HSE06 run on YTa3O9 in P21/m finished: theoretical minimum direct energy gap = 5.09 eV, theoretical Eg (with SOC) = 4.89 eV